Computed values

tetragonal LiO2Br in P42/ncm, no. 138 (in the LiO2Cl lattice) was studied in RS-DDH, where its theoretical smallest direct gap equals 3.623 eV.
rhombohedral IrPt in R-3m, no. 166 was studied in DFT (PBEsol), where its E_form equals 0.08 eV per atom.